DFT results

Mo(110) (clean) vs. a-SiO2 (4.1 OH nm⁻²), initial uptake of (diisopropylamino)silane after the inhibitor aniline (100 Pa; a layer with a one-molecule gap in each cell wherever it stays), p_precursor = 10 Pa | transition-state theory on rev-vdW-DF2//r2SCAN+rVV10 (no better than guessing on published processes) (remark: this method missed its lab check on sticking probabilities; first steps on ideal surfaces, not a film's selectivity; one patch of a glass that a learned potential made; the reference surface relaxed to a lower form; the slab has a lower form; this approach missed its lab check on selectivity; uptake on Mo(110) may be too high) | log10 of the Mo(110)/SiO2 uptake rate ratio at 150 °C 0.1 | log10 of the Mo(110)/SiO2 uptake rate ratio at 250 °C 1.0 | log10 of the Mo(110)/SiO2 uptake rate ratio at 350 °C 1.9